Calculated properties

According to MACE-MPA-0 (machine-learned potential), Zr2Ti2Al3 (Cmmm) has an atomic volume of 18.3 Å³ per atom. At the PBEsol level, the (110) surface of Zn₅ScMg₄ (P4/mmm, No. 123) (6.9 Å thick film) (remark: doubtful: the cells may differ in a second way, such as a distortion that only some of them made, so their differences needn't come from the stated change) shows a work function of 3.98 eV.